clean TiN(100) surface, H2 adsorbed on a full inhibitor layer of 1-hexyne (bound by BuCCH → C6H9* + ½ H2; 5.6 per nm²), 1.78 nm² periodic slab model
functional: RPBE//r2SCAN+rVV10
remark: r2SCAN+rVV10 missed its lab check on layers' densities and losses
adsorption energy for molecular (undissociated) adsorption, negative if favourable: 0.06 eV

Si0.5Ge0.5(100)-(2×1), with one H on each dimer atom, SiH3Cl adsorbed, 1.22 nm² cell
functional: optB88-vdW//r2SCAN+rVV10
remark: not checked against measurements; one random arrangement of the alloy
adsorption energy for molecular (undissociated) adsorption, negative if favourable: -0.35 eV

amorphous HfO2 with 6.7 OH per nm², carrying the product of O-H* + MoOF4 → O-MoOF3* + HF, H2 adsorbed, 1.19 nm² cell
functional: ωB97M-V//r2SCAN+rVV10
remark: not checked against measurements; one patch of a glass that a learned potential made; the precursor's own reaction is doubtful
adsorption energy for molecular (undissociated) adsorption, negative if favourable: -0.09 eV

bare (0001) face of ruthenium, bis(ethylcyclopentadienyl)ruthenium adsorbed on a full inhibitor layer of pinacolborane (bound by HBpin → BC6H12O2* + ½ H2; 2.5 per nm²), 1.57 nm² periodic slab model
functional: optB88-vdW//r2SCAN+rVV10
remark: not checked against measurements
adsorption energy for molecular (undissociated) adsorption, negative if favourable: -0.81 eV

bare (110) face of tungsten, bis(cyclopentadienyl)dihydridomolybdenum adsorbed on a full inhibitor layer of butanethiol (bound by BuSH → C4H9S* + ½ H2; 6.1 per nm²), 1.48 nm² periodic slab model
functional: optB88-vdW//r2SCAN+rVV10
remark: not checked against measurements
adsorption energy for molecular (undissociated) adsorption, negative if favourable: -0.50 eV

bare (110) face of molybdenum, triisobutylaluminium adsorbed on a full inhibitor layer of butanethiol (bound by BuSH → C4H9S* + ½ H2; 5.9 per nm²), 1.54 nm² periodic slab model
functional: optB88-vdW//r2SCAN+rVV10
remark: not checked against measurements
adsorption energy for molecular (undissociated) adsorption, negative if favourable: -0.95 eV

Cu2O(100) with 5.6 bridging OH per nm² (a model of copper's native oxide), carrying the product of O-H* + Mo(NtBu)2(NMe2)2 → O-Mo(NtBu)2(NMe2)* + HNMe2, H2 adsorbed, 1.43 nm² periodic slab model
functional: rev-vdW-DF2//r2SCAN+rVV10
remark: not checked against measurements
adsorption energy for molecular (undissociated) adsorption, negative if favourable: -0.09 eV

bare C54 TiSi2(001) surface, H2O adsorbed on a full inhibitor layer of ethanol (bound by EtOH → C2H5O* + H*; 5.1 per nm²), 1.57 nm² periodic slab model
functional: r2SCAN+rVV10
remark: this method missed its lab check on layers' densities and losses; the reference surface relaxed to a lower form; the slab has a lower form
adsorption energy for molecular (undissociated) adsorption, negative if favourable: -0.47 eV

non-crystalline SiO2 with 4.1 surface OH groups per square nanometer, tris(cyclopentadienyl)lanthanum adsorbed on a full inhibitor layer of (dimethylamino)trimethylsilane (bound by SiMe3(NMe2) + H* → SiC3H9* + C2H7N; 2.8 per nm²), 1.45 nm² periodic slab model
functional: rev-vdW-DF2//r2SCAN+rVV10
remark: not checked against measurements; one patch of a glass that a learned potential made; the slab has a lower form
adsorption energy for molecular (undissociated) adsorption, negative if favourable: -0.75 eV

amorphous WO3 with 4.1 OH per nm² (a model of tungsten's native oxide), carrying the product of O-H* + Ru(tmm)(CO)3 → O-Ru(CO)3(tmm·H)*, H2 adsorbed, 1.46 nm² periodic slab model
functional: rev-vdW-DF2//r2SCAN+rVV10
remark: not checked against measurements; one patch of a glass that a learned potential made
adsorption energy for molecular (undissociated) adsorption, negative if favourable: -0.08 eV

bare (111) face of copper, tris(dimethylamino)silane adsorbed on a full inhibitor layer of aniline (bound by aniline → C6H6N* + ½ H2; 5.4 per nm²), 1.48 nm² periodic slab model
functional: rev-vdW-DF2//r2SCAN+rVV10
remark: not checked against measurements
adsorption energy for molecular (undissociated) adsorption, negative if favourable: -0.38 eV

a-MoO3 with 4.1 OH/nm² (Mo native oxide model), dimethylbis(methylcyclopentadienyl)hafnium adsorbed, 1.46 nm² periodic slab model
functional: r2SCAN+rVV10
remark: not checked against measurements; one patch of a glass that a learned potential made
adsorption energy for molecular (undissociated) adsorption, negative if favourable: -0.99 eV

amorphous Al2O3 with 7.2 F per nm², bis(ethylcyclopentadienyl)ruthenium adsorbed on a full inhibitor layer of aniline (bound by aniline → aniline*; 0.9 per nm²), 1.11 nm² cell
functional: optB88-vdW//r2SCAN+rVV10
remark: not checked against measurements; one patch of a glass that a learned potential made; the slab has a lower form
adsorption energy for molecular (undissociated) adsorption, negative if favourable: -1.12 eV